{"formula": "α-cristobalite SiO2(101) surface with 4.9 single silanol groups per nm²", "case": "C atom (in a molecule with no bond to the surface; bonded to 3 H and C; one of 2 alike) of intact adsorbed 3-hexyne, coverage 0.61 per nm²", "xc": "PBEsol ΔSCF on r2SCAN+rVV10 geometries", "remark": "its lab check passed, but had no case like this", "C 1s core ionization energy (relative to the vacuum level of the surface with no adsorbate, calibrated using one experimental peak) [eV]": 290.11}